Simulation summary

With PBEsol (partly with r²SCAN force constants) + T-matrix and Boltzmann transport, we obtain for platinum at the silicon position in zinc blende CSi (defect charge +2, concentration 1e20 cm⁻³, carrier-phonon scattering not included) (remark: the same calculation in r2SCAN missed its lab check on dopants that give free carriers; the defect's scattering is probably a little low; from a small supercell, whose images affect the defect strongly) a loss of lattice thermal conductivity (LTC) at 300 K of 68 % and an additional thermal resistivity at 300 K of 4.3 m K/kW.